TiGe3 (Cmcm) by r²SCAN → cell volume per atom 16.8 Å³/atom
orthorhombic LuMnSi (No. 62) by r²SCAN → theoretical Eg 0.00 eV
tetragonal Be2GeO4 (No. 122) by r²SCAN → mass density 4.24 g cm⁻³, energy above the convex hull of competing phases 64 meV atom⁻¹, cohesion energy 5.69 eV/atom [lab value: Be2GeO4 (R-3): density = 3.868 g/cm³]
orthorhombic BaYO(BO3) (No. 62) by HSE → total magnetic moment per atom 0.00 Bohr magnetons per atom
tetragonal dichromium boride by r²SCAN → B0 314 GPa
monoclinic La4CuO7 (No. 12), (001) face by r²SCAN (remark: may be polar) → surface energy per unit area 1.04 J m-2
tetragonal YFeSiH (No. 129) by r²SCAN → total magnetic moment per atom 0.00 Bohr magnetons per atom
tetragonal Na14LaTcSi4O20 (No. 82) by r²SCAN → mass density 3.16 g cm⁻³, energy above the convex hull of competing phases 40 meV atom⁻¹, cohesion energy 4.84 eV/atom
rhombohedral NiHf2GeTe5 (No. 160) by r²SCAN+rVV10 → ΔHf -0.70 eV/atom
monoclinic InRuO4 (No. 13) by r²SCAN → largest site-resolved magnetic moment 1.40 μB, saturation magnetisation μ_0M_s 0.00 T, magnetic energy difference ΔE = E_other − EFM (lowest-energy other order) -81.8 meV per magnetic atom
cubic MgFeIr2 (No. 225) by r²SCAN → largest site-resolved magnetic moment 3.42 μB, saturation magnetisation μ_0M_s 0.87 T, spin polarization ratio at the Fermi energy (absolute value) 51 %, magnetic energy difference ΔE = E_other − EFM (lowest-energy other order) 34 meV per magnetic atom
hexagonal MgBe3SiP4 (No. 186) by HSE → theoretical smallest valence-to-conduction band separation at the same k-point 0.85 eV
K8Pb2O7(O2) (P1) by r²SCAN → cell volume per atom 20.4 Å³/atom
hexagonal ZnGa(CN2)N (No. 186) by r²SCAN+rVV10 → theoretical Eg 1.39 eV
orthorhombic MnCoGe2 (No. 63) by r²SCAN → total magnetic moment per atom 0.00 Bohr magnetons per atom
tetragonal WFe4SiB2 (No. 140) by r²SCAN → ΔHf -0.14 eV/atom
Ag2BiGeO5 (P-1) by r²SCAN+rVV10 → ΔHf -1.02 eV/atom
orthorhombic MnRhPt (No. 25) by r²SCAN → ΔHf -0.43 eV/atom
trigonal ScNiAg3Bi3 (No. 156) by r²SCAN+rVV10 → mass density 9.63 g cm⁻³, energy above the convex hull of competing phases 41 meV atom⁻¹, density of states at the Fermi energy 0.19 per eV per atom
MgV2O3 (P-3m1) by r²SCAN+U → ΔHf -2.43 eV/atom
ullmannite-type IrSbSe by r²SCAN+rVV10 → total magnetic moment per atom 0.00 Bohr magnetons per atom
Y2SbTeCl (R3m) by r²SCAN+rVV10 → shear modulus 19 GPa, elastic modulus (E) 47 GPa
monoclinic GeAs2S5 (No. 13) by r²SCAN+rVV10 → total magnetic moment per atom 0.00 Bohr magnetons per atom
orthorhombic Ca2Mn2As2PH (No. 63) by r²SCAN → E(lowest collinear) − E(spin spiral) 10.8 meV per magnetic atom, spin rotation per unit length along the spiral propagation direction 248 ° per nm, pitch length of the magnetic spiral 14 Å, deviation from collinearity of the nearest mutually rotated spins in the spin spiral 59 degrees